With HSE06 (relaxed in HSE06) + transition-state theory with r²SCAN prefactors, we obtain for H interstitial in low-density amorphous InGaZnO4 (5.53 g/cm³) (mean over sites) (remark: a learned potential made the glass; not checked against measurements; only 10 of 32 sites gave a value; in r2SCAN it would probably ionise first at some sites; a larger cell would probably lower r2SCAN's barrier at some sites) a log10 hopping rate [s⁻¹], metal-bound H to OH, lowest-Ea hop, charge state -1, 100 °C of -0.3, a log10 hopping rate [s⁻¹], metal-bound H to OH, lowest-Ea hop, charge state -1, 250 °C of 3.6 and a log10 hopping rate [s⁻¹], metal-bound H to OH, lowest-Ea hop, charge state -1, 400 °C of 5.8.